First-principles data

Q: What does r2SCAN give for Li at the In position in bixbyite In<sub>2</sub>O<sub>3</sub> (space group Ia-3, #206) (on the In site with 6 O neighbours at a mean 2.19 Å, net spin 1 μB at charge -1 and 0 μB at charge -2) (remark: one charge is never the lowest (negative U); such values missed their lab check)?
A: The effective vibrational energy ħΩ of the charge -1 state along the -1/-2 configuration coordinate is 23 meV, the lattice relaxation energy in charge state -2, starting from the relaxed structure of charge state -1 is 0.86 eV, the S (q = -2, from the q = -1 geometry) is 24 and the effective vibrational energy ħΩ of the charge -2 state along the -1/-2 configuration coordinate is 30 meV.

Task: estimate the HSE06 result for Al on Hf's site in monoclinic HfO2 (space group P21/c) (net spin 1 μB at charge 0 and 0 μB at charge -1) (remark: the same atoms are lower as another defect; such values missed their lab check).
Answer: effective vibrational energy ħΩ of the charge 0 state along the 0/-1 configuration coordinate 28 meV, lattice relaxation energy in charge state -1, starting from the relaxed structure of charge state 0 1.42 eV, S (q = -1, from the q = 0 geometry) 41, effective vibrational energy ħΩ of the charge -1 state along the 0/-1 configuration coordinate 30 meV and PL band width W(0 K) for electron capture by the 0 state 0.55 eV

Task: estimate the HSE06 result for the O self-interstitial in alpha-quartz SiO<sub>2</sub> (net spin 1 μB at charge +1 and 0 μB at charge 0, in a metastable form at charge +1) (remark: such values missed their lab check).
Answer: effective vibrational energy ħΩ of the charge +1 state along the +1/0 configuration coordinate 35 meV, lattice relaxation energy in charge state 0, starting from the relaxed structure of charge state +1 1.95 eV, S (q = 0, from the q = +1 geometry) 44, effective vibrational energy ħΩ of the charge 0 state along the +1/0 configuration coordinate 40 meV and PL band width W(0 K) for electron capture by the +1 state 0.76 eV

Q: What does DD-r2SCAN give for Li at the Ga position in wurtzite GaN (space group P6<sub>3</sub>mc, #186) (net spin 3 μB at charge +1 and 2 μB at charge 0) (remark: the same atoms are lower as another defect; the spin is unsure; such values missed their lab check)?
A: The effective vibrational energy ħΩ of the charge +1 state along the +1/0 configuration coordinate is 34 meV, the lattice relaxation energy in charge state 0, starting from the relaxed structure of charge state +1 is 0.63 eV, the S (q = 0, from the q = +1 geometry) is 14 and the effective vibrational energy ħΩ of the charge 0 state along the +1/0 configuration coordinate is 40 meV.

Task: estimate the r2SCAN result for the Zn vacancy next to the H interstitial in InGaZnO<sub>4</sub> (space group P2/m, #10) (with its cations ordered, net spin 1 μB at charge +2 and 0 μB at charge +1) (remark: one charge would lose its carrier to a band; such values missed their lab check).
Answer: effective vibrational energy ħΩ of the charge +2 state along the +2/+1 configuration coordinate 22 meV, lattice relaxation energy in charge state +1, starting from the relaxed structure of charge state +2 0.76 eV, S (q = +1, from the q = +2 geometry) 19, effective vibrational energy ħΩ of the charge +1 state along the +2/+1 configuration coordinate 34 meV and PL band width W(0 K) for electron capture by the +2 state 0.49 eV

Q: What does HSE06 give for Co at the Zr position in baddeleyite (ZrO<sub>2</sub>) (net spin 5 μB at charge 0 and 4 μB at charge -1) (remark: such values missed their lab check)?
A: The effective vibrational energy ħΩ of the charge 0 state along the 0/-1 configuration coordinate is 31 meV, the lattice relaxation energy in charge state -1, starting from the relaxed structure of charge state 0 is 1.31 eV, the S (q = -1, from the q = 0 geometry) is 34, the effective vibrational energy ħΩ of the charge -1 state along the 0/-1 configuration coordinate is 34 meV and the PL band width W(0 K) for electron capture by the 0 state is 0.55 eV.